| Crystal | Symmetry | System | Functional | Remark | Result |
|---|---|---|---|---|---|
| bare, unpassivated (100) TiN | - | surface N atom (bonded to 5 Ti, and to Al of the adsorbate; 0.1 Å above the adsorbate-free surface's top heavy atom) beside intact adsorbed AlEt3, coverage = 0.86/nm2 | r²SCAN ΔSCF on r²SCAN+rVV10 geometries | its lab check passed, but had no case like this | N 1s BE (vs. E<sub>F</sub>, one-point calibration to experiment) 397.18 eV; XPS chemical shift of N 1s from the substrate component -0.04 eV; N 1s CLS in the initial-state approximation, relative to the substrate peak -0.14 eV; final-state relaxation term in BE(N 1s) − BE(substrate N 1s) 0.10 eV |
| low quartz (silicon dioxide) | - | Pd<sub>Si</sub>, ground-state configuration in each charge state | hybrid DFT (HSE06) | the spin is unsure; the supercell may bias an open shell's anisotropy; not checked against measurements | change in defect formation energy at -1.5% volumetric strain under hydrostatic deformation, charge state 0 15 meV; change in defect formation energy at +1.5% volumetric strain under hydrostatic deformation, charge state 0 -11 meV; change in defect formation energy at -2% biaxial strain in the (001) plane for charge state 0 -65 meV; change in defect formation energy at +2% biaxial strain in the (001) plane for charge state 0 79 meV; formation enthalpy change of the defect in charge state 0 with uniaxial loading along [100] to -1% strain, preferred orientation -41 meV; formation enthalpy change of the defect in charge state 0 with uniaxial loading along [100] to +1% strain, preferred orientation -33 meV |
| buckled-dimer p(2×2) phase of the clean (100) face of silicon | - | reaction SnCl4 → SnCl3* + Cl*, cell footprint 1.18 nm², gas pressure set to 10 Pa | transition-state theory on optB88-vdW//r²SCAN+rVV10 | r2SCAN+rVV10 missed its lab check on sticking probabilities; a lower, reacted state exists; an upper limit; no saddle was found | log10 of the net turnover frequency in s⁻¹ at 150 °C, neglecting competing reactions 4.2; log10 of the net turnover frequency in s⁻¹ at 250 °C, neglecting competing reactions 4.2; log10 of the net turnover frequency in s⁻¹ at 350 °C, neglecting competing reactions 4.1; log10 of the net turnover frequency in s⁻¹ at 450 °C, neglecting competing reactions 4.1 |
| monoclinic HfO<sub>2</sub>(-111) with hydroxyl coverages of 2.3 OH/nm² (terminal) and 2.3 OH/nm² (bridging) | - | reaction O-Hf(NMe2)3* → O-HfH(NMe2)2* + MeN=CH2 (β-hydride elimination; following O-H* + Hf(NMe2)4 → O-Hf(NMe2)3* + HNMe2; the grafted Hf is bonded to two O of the surface), A = 1.31 nm² per surface cell | rev-vdW-DF2//r²SCAN+rVV10 | not checked against measurements; the saddle may be that of another motion | forward reaction barrier, E<sub>a</sub>,fwd 1.89 eV; reverse activation energy from the adsorbed products 0.23 eV; overall activation energy, largest rise from any state to a later one, with desorption included 2.36 eV |
| ionizing electron–WCl<sub>5</sub>(C<sub>2</sub>H<sub>4</sub>) collision producing WCl<sub>5</sub> + C<sub>2</sub>H<sub>4</sub>⁺ + 2e in the gas phase | - | - | PBE0-D3(BJ)//ωB97X-D3(BJ) | not checked against measurements | 0 K thermochemical limit for the reaction 10.57 eV |
| the gas-phase dissociative ionization e⁻ + GaH2(NEtMe) → GaH(NEtMe) + H⁺ + 2 e⁻ | - | - | PBE0-D3(BJ)//ωB97X-D3(BJ) | not checked against measurements | 0 K thermochemical limit for the reaction 16.96 eV |
| Si(OSiH<sub>3</sub>)(CH<sub>3</sub>)<sub>2</sub>–OSiH<sub>3</sub> + F⁻(aq) (Si–O cleavage, low-k OSG cluster model) | - | 3 extra explicit H2O, [etchant] = 1 M, direct route, no adduct | LC-ωPBE-D3(BJ)/SMD//B3LYP-D4 | this method missed its lab check | reactant-complex free energy at 25 °C, referenced to the free reactants 41.1 kJ/mol; ΔG‡ relative to separated reactants (Si-F forming, Si-O breaking, 25 °C) 127.7 kJ/mol; relative free energy of the product complex (PC) at 25 °C, with the sum of the isolated reactants set to zero 63.6 kJ/mol |
| amorphous InGaZnO4 of low density (5.24 g/cm³) | - | Zn atom (neighbours O at 1.86 and 1.99 Å; H at 1.63 and 1.87 Å; nearest metal Zn at 2.84 Å; 1.63 Å from the defect) at an O vacancy holding two H (charge 0; as two H on metals; the missing O was bonded to 2 Ga and 1 Zn; nearest metals Zn at 1.7 Å, Ga at 2.0 Å, Ga at 2.7 Å, Zn at 2.8 Å and Zn at 3.5 Å) | HSE06 on r²SCAN geometries | such values missed their lab check; a learned potential made the glass; includes a lasting rearrangement of the glass | C_Q (e²qQ/h) of ⁶⁷Zn 35.0 MHz; EFG asymmetry parameter η 0.63 |
| bare Mo(110) | - | reaction Ru(EtCp)2 → Ru(EtCp)* + EtCp* (Ru(EtCp)2 = bis(ethylcyclopentadienyl)ruthenium) at a full inhibitor layer of bis(dimethylamino)dimethylsilane (bound by SiMe2(NMe2)2 → SiC6H17N2* + ½ H2; 2.0 per nm²), 1.54 nm² cell | optB88-vdW//r²SCAN+rVV10 | not checked against measurements; from a constrained structure, not a true saddle; the inhibitors move aside, over an unknown barrier | apparent barrier (transition state vs. separated reactants) 0.62 eV; energy barrier with respect to the adsorbed state 1.62 eV; transition-state energy difference between the inhibited and uninhibited surfaces (inhibited − uninhibited, each at its best site) 2.80 eV |
| system of two uncharged Sn atoms in free space | - | collision: head-on, energy: CM frame, electronic state: lowest found | scalar-relativistic CCSD(T) | not checked against measurements | turning-point distance for a collision energy of 1 eV 2.061 Å; turning-point distance for a collision energy of 3 eV 1.948 Å; turning-point distance for a collision energy of 10 eV 1.745 Å; turning-point distance for a collision energy of 30 eV 1.508 Å; turning-point distance for a collision energy of 100 eV 1.234 Å; turning-point distance for a collision energy of 300 eV 0.993 Å |
| [MoO<sub>3</sub>(C<sub>2</sub>H<sub>3</sub>O<sub>2</sub>)(OH)]2- in aqueous media | - | trigonal bipyramidal, singlet, ligand bound by 1 carboxyl O; ligand, in any protonation state: acetate | B3LYP-D4/C-PCM with 12 explicit outer waters | a species often fell apart among outer waters | mean molybdenum–carboxyl oxygen bond length 2.683 Å; mean Mo–O(oxido) bond length 1.744 Å; mean Mo–O(hydroxo) distance 1.916 Å; n<sub>HB</sub> donated to outer-shell waters 0.00; total number of HBs accepted from the outer solvating waters 9 |
| gas-phase reaction SiH3(OtBu) → SiH2 + tBuOH | - | - | CCSD(T)//PBE0-D3(BJ) | not checked against measurements | molar enthalpy of reaction, Δ_rH_m, at 298 K 309.5 kJ/mol |
| monoclinic (P21/c) Hf0.5Zr0.5O2 with Co on 9.38% of the cation sites and compensating vacancies on 4.69% of the O sites | - | stress-free, one quasi-random Zr15Hf14Co3O61 cell | DFT (LDA) | not checked against measurements | shortest pseudocubic lattice parameter 5.076 Å; pseudocubic lattice parameter b<sub>pc</sub>, with a<sub>pc</sub> ≤ b<sub>pc</sub> ≤ c<sub>pc</sub> 5.097 Å; longest pseudocubic lattice parameter 5.238 Å |
| second transition state in the aqueous cleavage of the B-O bond of B(OH)2-OSi(OH)3 (a cluster model of borosilicate glass) by H3PO4 | - | 3 further explicit waters, etchant at 1 mol/L, associative path; at this point: B-O breaks and H transfer | ωB97M-V/SMD//B3LYP-D4 | - | B–O(leaving group) Wiberg bond index 0.58; central B atomic charge (IAO) 0.88 e; IAO charge on the leaving O -0.84 e |
| zinc-blende Si<sub>0.5</sub>Ge<sub>0.5</sub> | F-43m | Li<sub>i</sub>, chemically ordered alloy, most stable configuration on the diffusion path | hybrid DFT (HSE06) | a rival form or path lies close; not checked against measurements | principal value of the isotropic elastic dipole tensor, P, for q = +1 and E<sub>F</sub> = E<sub>VBM</sub> (positive = expansive) 3.8 eV |
| an isolated pair of neutral Zr and Tl atoms | - | lowest electronic state found, relative to the separate atoms | scalar-relativistic CCSD(T) | not checked against measurements; lacks spin-orbit coupling, which matters here | interaction energy at a separation of 1.1 Å 182.1 eV; interaction energy at a separation of 1.2 Å 120.9 eV; interaction energy at a separation of 1.3 Å 81.66 eV; interaction energy at a separation of 1.4 Å 55.74 eV; interaction energy at a separation of 1.5 Å 38.34 eV; interaction energy at a separation of 1.6 Å 26.37 eV |